First-principles data

formula & space group & case & method & WF [eV] \\
\hline
(100)-oriented CrRh surface & No. 65 & 5.7 Å film & HSE06 & 4.61 \\